tetragonal Al$_2$PSb [P-4m2, no. 115], Sb$_{\mathrm{P}}^{0}$, 32-atom supercell, elemental reference states / LAK (remark: doubtful: it includes the strain energy of another functional's geometry) / defect formation enthalpy ΔH$_f$: 0.90 eV
trigonal WNbSe$_2$Te$_2$ [P3m1, no. 156], Ta$_{\mathrm{Nb}}$, 1 in every 4 substituted / PBE+D3(BJ) / lattice parameter a: 3.453 Å / unit cell dimension c: 13.23 Å / average distance from the impurity site to the 6 nearest atoms: 2.673 Å / ΔV$_{atom}$/V$_{atom}$: 0.155 %
trigonal Si$_2$CGe [P3m1, no. 156] / LDA / DOS within ~0.2 eV of E$_F$: 0.263 states/eV per atom
VB, slab model of the (001) surface, ~9 Å thick, outermost V replaced by Ta / r2SCAN / work function φ: 3.75 eV
fcc Cu, Pb$_{\mathrm{Cu}}$, 1 in every 27 substituted / PBEsol / DOS within ~0.4 eV of E$_F$: 0.308 states/eV per atom
tetragonal Ca$_2$AsH [P4/mmm, no. 123], V$_{\mathrm{As}}^{0}$, 32-atom supercell, elemental reference states / MACE-MPA-0 (machine-learned potential) / defect formation enthalpy ΔH$_f$: 3.57 eV
Mg5ZnO6 [C2/m], neutral Mg vacancy (site 3 of 3), 24-atom cell, from the pure elements / PBEsol / defect formation enthalpy ΔH$_f$: 8.35 eV
GeSi2N4 [Cc], B substituting for Si (site 2 of 2), 12.5% B / PBEsol / calculated largest spacing between adjacent energy levels near the Fermi level: 3.127 eV / calculated occupied-unoccupied gap: 0.000 eV
cubic Ba$_2$SnTiO$_6$ [Fm-3m, no. 225] / r2SCAN+rVV10 / calculated largest spacing between adjacent energy levels near the Fermi level: 3.332 eV / calculated occupied-unoccupied gap: 3.332 eV
triclinic Cd$_3$Hg$_3$Se$_2$Te$_4$ [P1, no. 1], Al$_{\mathrm{Hg}}$ (site 1 of 3), 1 in every 6 substituted / PBEsol / substitution energy: -0.10 eV
orthorhombic Pd$_2$GeSi [Pmc2$_1$, no. 26], (010) facet, 12.3 Å thin film / PBEsol / E$_{surf}$: 1.78 J/m²
rhombohedral Lu$_3$GaO$_6$ [R-3, no. 148], V$_{\mathrm{O}}^{0}$ (site 1 of 2), 40-atom supercell, elemental reference states / SevenNet-0 (machine-learned potential) / defect formation enthalpy ΔH$_f$: 6.25 eV
half-Heusler TiNiSi / PBEsol / hole effective mass (harmonic mean over directions): 1.127 m0 / modulus of rigidity (Hill average): 100.5 GPa / Hill Young's modulus E$_H$: 252.1 GPa / stiffness matrix element C11: 289.2 GPa / stiffness matrix element C12: 112.0 GPa
orthorhombic MoSSe [Imm2, no. 44], free-standing 2D crystal, 2 ML / PBE+D3(BJ) / calculated smallest direct gap: 1.426 eV
tetragonal KLaTi$_2$O$_6$ [P4/mmm, no. 123], Ba$_{\mathrm{La}}$, 1 in every 4 substituted / SevenNet-l3i5 (machine-learned potential) / substitution energy: 3.57 eV
hexagonal La2O3 [P-3m1], (0001) surface, 6.0 Å film / PBE / electron affinity (EA): 1.66 eV; vs lab value: La2O3 (P-3m1): electron affinity 1.9 eV
orthorhombic CdSn$_5$O$_6$ [Pmm2, no. 25], Bi$_{\mathrm{Sn}}$ (site 2 of 3), 1 in every 10 substituted / PBE / substitution energy: 0.82 eV
β-Si3N4 [P63/m], (0001) surface, 4.4 Å film / PBE / electron affinity (EA): 4.59 eV; vs lab value: Si3N4 (amorphous): electron affinity 2 eV
orthorhombic W$_2$S$_3$Se [Pmn2$_1$, no. 31] / PBE+D3(BJ) / hole effective mass (harmonic mean over directions): 0.682 m0
tetragonal TiNbCN [P4/mmm, no. 123], (110) facet, 6.6 Å thin film / WC / DOS within ~0.2 eV of E$_F$: 0.394 states/eV per atom
SrCaSi4 [P2/c] / PBEsol / mixing enthalpy with respect to I41/amd SrSi$_2$ and I41/amd CaSi$_2$: 5.407 meV/atom
TeO2 [P212121], (010) surface, 9.9 Å film / HSE06@PBE / ionization potential (IP): 6.49 eV
triclinic BiSbSeTe$_2$ [P-1, no. 2], V$_{\mathrm{Sb}}^{0}$, 30-atom host supercell / HSE06 / calculated largest spacing between adjacent energy levels near the Fermi level: 0.715 eV / maximum local spin moment: 0.205 μ_B
trigonal TiMo$_3$Se$_3$Te$_5$ [P3m1, no. 156], Br$_{\mathrm{Se}}$ (site 3 of 3), 1 in every 9 substituted / MACE-MPA-0 (machine-learned potential) (remark: doubtful: it includes the strain energy of another functional's geometry) / substitution energy: 0.73 eV
orthorhombic Cd$_3$F$_2$Br$_2$Cl$_2$ [Fmmm, no. 69] / PBE / mixing enthalpy with respect to I4/mmm Cd$_3$F$_2$Br$_4$ and I4/mmm Cd$_3$F$_2$Cl$_4$: -0.846 meV/atom
hexagonal WSTe [P-6m2, no. 187], V$_{\mathrm{W}}^{0}$ (next to 6 S), 36-atom host supercell / r2SCAN (remark: doubtful: the moment doesn't fit the electron count, so bands are partly filled on this k-mesh) / total spin magnetic moment of the cell: 0.527 μ_B / maximum local spin moment: 0.131 μ_B
NiSi2 [Fm-3m], (110) surface, 3.8 Å film / revPBE (remark: doubtful) / DOS within ~0.2 eV of E$_F$: 0.274 states/eV per atom
Sc4InN5 [Immm], (010) surface, 6.8 Å film / rev-vdW-DF2 / electron affinity (EA): 3.41 eV
Nb2CN [R-3m], (11-20) surface, 7.8 Å film / PBE / DOS within ~0.2 eV of E$_F$: 0.402 states/eV per atom
SrN2 [I4/mmm], neutral H interstitial, 24-atom cell, N-rich / PET-MAD-S 1.6 (machine-learned potential) / defect formation enthalpy ΔH$_f$: 0.62 eV
orthorhombic Ru$_3$NiPt$_2$Al$_6$ [Cmmm, no. 65], (010) facet, 19.2 Å thin film / r2SCAN / average nearest-neighbor distance: 2.540 Å / film thickness (nucleus to nucleus): 17.06 Å / closest atom–atom distance: 2.506 Å
YTaMo2W2 [Imm2] / PBE / calculated energy band gap: 0.00 eV